transition-state theory on HSE06-D3(BJ)//r2SCAN+rVV10 gives 1-octanethiol adsorbed on amorphous SiO₂ film surface with an areal OH density of 4.1/nm² (A = 2.90 nm², P = 10 Pa) (remark: not checked against measurements; one patch of a glass that a learned potential made; the slab has a lower form) a log10 of the equilibrium fractional coverage by the intact molecule, ignoring reactions (250 °C) of -3.8.
transition-state theory on r2SCAN+rVV10 gives tetrakis(ethylmethylamido)hafnium adsorbed on clean Mo(110) (A = 1.12 nm², P = 10 Pa) (remark: crowded by its periodic images) a log10 of the equilibrium fractional coverage by the intact molecule, ignoring reactions (250 °C) of 0.0.
transition-state theory on r2SCAN+rVV10 gives (cyclopentadienyl)trimethoxohafnium adsorbed on a full inhibitor layer of bis(dimethylamino)dimethylsilane (bound by SiMe2(NMe2)2 → SiC6H17N2* + ½ H2; 1.9 per nm²) on bare Ru(0001) (1.57 nm² cell, gas at 10 Pa) (remark: not checked against measurements; with estimated vibrations) a log10 of the equilibrium fractional coverage by the intact molecule, ignoring reactions (250 °C) of -7.8.
transition-state theory on r2SCAN+rVV10 gives 1,2-ethanedithiol adsorbed on clean W(110) (A = 1.13 nm², P = 10 Pa) a log10 of the equilibrium fractional coverage by the intact molecule, ignoring reactions (250 °C) of 0.0.
transition-state theory on r2SCAN+rVV10 gives HfCl4 adsorbed on a full inhibitor layer of bis(dimethylamino)dimethylsilane (bound by SiMe2(NMe2)2 + H* → SiC4H12N* + C2H7N; 1.7 per nm²), less one molecule per cell, on amorphous HfO2 with 6.7 OH per nm² (1.19 nm² cell, gas at 10 Pa) (remark: not checked against measurements; one patch of a glass that a learned potential made; with estimated vibrations) a log10 of the equilibrium fractional coverage by the intact molecule, ignoring reactions (250 °C) of 0.0.
transition-state theory on rev-vdW-DF2//r2SCAN+rVV10 predicts that tetraisopropoxohafnium adsorbed on a full inhibitor layer of acetylacetone (enol) (bound by Hacac + NH2* → C5H7O2* + NH3; 3.4 per nm²) on amorphous Si₃N₄ surface with 4.3 NH₂ nm⁻² and 4.3 NH nm⁻² (A = 1.16 nm², P = 10 Pa) (remark: not checked against measurements; crowded by its periodic images; one patch of a glass that a learned potential made; the slab has a lower form; with estimated vibrations) has a log10 of the equilibrium fractional coverage by the intact molecule, ignoring reactions (250 °C) of -7.8.
transition-state theory on optB88-vdW//r2SCAN+rVV10 predicts that tetrakis(tert-butoxo)hafnium adsorbed on a full inhibitor layer of ethanol (bound by EtOH → C2H5O* + ½ H2; 4.7 per nm²) on clean Cu(111) (A = 1.48 nm², P = 10 Pa) (remark: not checked against measurements; the inhibitors move aside, over an unknown barrier; with estimated vibrations) has a log10 of the equilibrium fractional coverage by the intact molecule, ignoring reactions (250 °C) of -5.9.
transition-state theory on rev-vdW-DF2//r2SCAN+rVV10 gives tetrakis(dimethylamido)hafnium adsorbed on a full inhibitor layer of butanethiol (bound by BuSH + OH* → C4H9S* + H2O; 3.0 per nm²) on hydroxylated monoclinic ZrO2(-111), with 4.5 bridging OH per nm² (1.33 nm² cell, gas at 10 Pa) (remark: not checked against measurements; with estimated vibrations) a log10 of the equilibrium fractional coverage by the intact molecule, ignoring reactions (250 °C) of -7.6.
transition-state theory on ωB97M-V//r2SCAN+rVV10 gives HfI4 adsorbed on amorphous Al₂O₃ film surface with an areal OH density of 7.2/nm² (A = 1.11 nm², P = 10 Pa) (remark: not checked against measurements; includes a surface proton's move; one patch of a glass that a learned potential made; the slab has a lower form) a log10 of the equilibrium fractional coverage by the intact molecule, ignoring reactions (250 °C) of 0.0.
transition-state theory on optB88-vdW//r2SCAN+rVV10 gives MoOF4 adsorbed on a full inhibitor layer of bis(dimethylamino)dimethylsilane (bound by SiMe2(NMe2)2 → SiC4H12N* + C2H6N*; 1.1 per nm²), less one molecule per cell, on pristine (100) surface of TiN (A = 1.78 nm², P = 10 Pa) (remark: not checked against measurements; its electronic state is in doubt; with estimated vibrations) a log10 of the equilibrium fractional coverage by the intact molecule, ignoring reactions (400 °C) of 0.0.